First-principles data

hexagonal InN3Sc4 in P6_3/mmc, neutral V_N (site 2 of 2), simulation box of 48 atoms by r²SCAN → mean outward relaxation of the nearest neighbours around the defect 0.087 Å, largest displacement of a host atom 0.101 Å
orthorhombic AgBr4H2Rb (010) surface in I222, 12.1-Å-thick slab by HSE06 → conduction band minimum below the vacuum level 2.4 eV
monoclinic AsB4NP2 (010) surface in Cm, 7.6-Å-thick slab by PBEsol → valence band maximum below the vacuum level 5.5 eV
tetragonal Ge3Ti4W (101) surface in I4/mcm, 11.3-Å-thick slab by r²SCAN → N(E) within ~0.2 eV of EF 0.800 states/eV per atom
CrMnIrSi, (110) film, about 8 Å thick, with Nb for the outermost Cr by PBEsol (remark: doubtful) → E_vac − EF 4.5 eV
orthorhombic Ca2CdSb2 (110) surface in Pnma, 7.7-Å-thick slab by HSE06 → calculated bandgap energy 1.0 eV
trigonal La2Lu2O9Y2 in P-3m1 by DD-RSH-CAM → calculated largest energy gap near the Fermi level 6.664 eV, calculated energy of the lowest unoccupied state relative to the highest occupied state 6.664 eV
TlSbO4 in Cmmm by PET-MAD-S 1.6 (machine-learned potential) → volume per atom 13 Å³ per atom
tetragonal Ag4SSe in P4mm, Co_Ag, 1 of 16 replaced by HSE06 → calculated largest energy gap near the Fermi level 1.242 eV, calculated energy of the lowest unoccupied state relative to the highest occupied state 1.242 eV, total spin magnetic moment of the cell 2 μB, maximum spin magnetic moment on a single atom 1.955 μB
Sn2Ge2SSe7 in P3m1 by mBEEF → calculated largest energy gap near the Fermi level 0.239 eV, calculated energy of the lowest unoccupied state relative to the highest occupied state 0.239 eV
tetragonal AgC2Na in P4/mmm by r²SCAN → volume per atom 18 Å³ per atom
tetragonal HfPd6Sc in P4/mmm by HSE06 (remark: doubtful) → N(E) within ~0.4 eV of EF 0.158 states/eV per atom
trigonal F6HfRb2 (11-20) surface in P-3m1, 12.2-Å-thick slab by PBEsol → E_surf 0.3 J/m²
khatyrkite (Al2Cu) by r²SCAN → a-axis length 5.992 Å, c 4.813 Å; vs experiment: a = 6.063, c = 4.872 Å (CuAl2 type (tI12))
PtSSe, I_Se (site 3 of 4) in a sheet, 1 of 12 replaced by r²SCAN → a-axis length 3.623 Å, b-axis length 12.55 Å, height difference Δz between the highest and lowest atoms 3.322 Å, average distance from the dopant site to its 3 nearest neighbors 2.800 Å, areal strain based on area per atom 0.332 %
VNi in Pnma, Ti substituting for V (10-fold site), 1 in 16 by PBEsol → N(E) within ~0.4 eV of EF 1.014 states/eV per atom
monoclinic Cd3Mg2Te6Zn in Cm by PBEsol → G_VRH 14.20 GPa, Young's modulus (Voigt–Reuss–Hill average) 38.16 GPa, ν (Hill average) 0.343
monoclinic Bi2Pd6Sn in Cm, Ge_Sn, 1 of 4 replaced by PBEsol → energy of substitution 0.6 eV
Zr3TaSe7Te in Cm, sheet, 2 layers by MS-B86bl → E_vac − EF 4.9 eV
tetragonal As4Sc5Se (110) surface in I4/m, 6.0-Å-thick slab by LDA → N(E) within ~0.2 eV of EF 0.400 states/eV per atom
InGa5P6 in P2, neutral P vacancy (next to 3 Ga and 1 In), 24-atom cell, from the pure elements by SCAN+rVV10 (remark: doubtful: it includes the strain energy of another functional's geometry) → formation energy E_f 3.1 eV
tetragonal Al3Ca2Ga4Zn in P-4m2, Ag_Zn, 1 of 4 replaced by r²SCAN → N(E) within ~0.4 eV of EF 0.208 states/eV per atom
monoclinic Al5GaN5P in Cm, neutral V_N (site 4 of 5), relative to the pure elements, supercell of 36 atoms by PBEsol → formation energy E_f 5.5 eV
rhombohedral Al4Co3 in R-3m by HSE03 → calculated bandgap energy 0.0 eV